{"formula": "Zn-doped polar orthorhombic Hf₀.₅Zr₀.₅O₂ (Pca2₁) with Zn on 3.12% of cation sites and charge-compensating vacancies on 1.56% of O sites", "case": "clamped to the polar phase's (001) plane at +2% biaxial strain, in its own lowest orientation, one quasi-random Zr16Hf15ZnO63 cell", "xc": "r2SCAN+rVV10", "effective coordination number of Zn": 4.9, "mean bond length of Zn [Å]": 2.080, "effective coordination number of Hf": 6.6, "mean bond length of Hf [Å]": 2.134, "effective coordination number of Zr": 6.5, "mean bond length of Zr [Å]": 2.150}